crystal  space group  case  method  result  experimental value
PtPdIn2  C2/m  -  GGA-PBE  density of states N(E) averaged over approximately EF ± 0.2 eV 0.370 states/eV per atom; Fermi velocity averaged over the Fermi surface 7.961 10⁵ m/s  -
cubic Cu1 Zr1  Pm-3m, No. 221  -  PET-OMat-S (machine-learned potential)  B0 114 GPa  Cu1 Zr1 (amorphous): bulk modulus = 101.2 GPa (metallic glass)
tetragonal Al2 La1 Lu1 O6  P4/mmm, No. 123  at 3 GPa  rSCAN  conduction-band effective mass 0.53 m0  -
InGaAlP3  Cm  -  PET-OMat-S+D3(BJ) (machine-learned potential)  Debye temperature from elastic constants 385.4 K  -